At the r2SCAN molecular dynamics level, the recoil ejection of SiF from the surface of clean Si(100)-p(2×2) buckled-dimer surface after addition of 0.8 HF per nm² (8.317 eV center-of-mass recoil of SiF along the outward normal, with its Si atom 1.49 Å below the highest atom and 3 Si-Si bonds to the substrate, cell area 1.18 nm², T = 0 K, one trajectory) shows a strongest force attracting the SiF species back towards the surface of 4.34 eV/Å, a SiF displacement along the outward normal at peak force of 0.970 Å, an ejection angle from the surface normal as the SiF clears the surface of 43 deg, an E_trans,∥(SiF) on clearing the surface of 0.46 eV, an internal kinetic energy E_kin,int of SiF on clearing the surface of 0.04 eV and a total kinetic energy of the slab atoms at the moment the SiF comes clear of 0.53 eV.